Benchmark for Cs3Ti2Br9 (P63/mmc)

Formation energy: experiment: -623 kcal/mol, or -1.93 eV/atom (formation enthalpy) | calculated: r²SCAN+U+rVV10 -1.779 eV/atom